First-principles data

PBEsol ΔSCF on r2SCAN+rVV10 geometries predicts that a Cl atom (bonded to Hf of the surface; accepting an H bond from N, accepting an H bond from O) of reacted SiMe3Cl (split into C3H9Si (on N) and Cl (on Hf)) on aminated (001) surface of monoclinic HfO2 with 3.8 bridging NH2 and 3.8 bridging OH groups per nm² (coverage 0.95 per nm²) (remark: not checked against measurements; the surface is metastable, as it has a lower form; other products may be lower) has a core-level Cl 2p3/2 binding-energy shift (relative to Cl bonded to Si in gaseous SiMe3Cl) of -3.12 eV.
PBEsol ΔSCF on r2SCAN+rVV10 geometries predicts that a Cl atom (bonded to Ti; Cl-Ti 2.25 Å) of intact adsorbed TiCl4 on a-Al2O3 (7.2 F/nm²) (coverage 0.90 per nm²) (remark: not checked against measurements; one small patch, and a learned potential made the glass; the surface is metastable, as it has a lower form; partly dissociated, with a bond stretched by over 18%; a bond of the surface opens) has a core-level Cl 2p3/2 binding-energy shift (relative to Cl bonded to Ti in gaseous TiCl4) of -1.29 eV.
PBEsol ΔSCF on r2SCAN+rVV10 geometries predicts that a Cl atom (in a molecule with no bond to the surface; bonded to Hf; accepting 2 H bonds from O) of intact adsorbed HfCp2Cl2 on amorphous SiO2 with 4.1 OH per nm² (coverage 0.69 per nm²) (remark: not checked against measurements; one small patch, and a learned potential made the glass; the surface is metastable, as it has a lower form) has a core-level Cl 2p3/2 binding-energy shift (relative to Cl bonded to Hf in gaseous HfCp2Cl2) of 0.27 eV.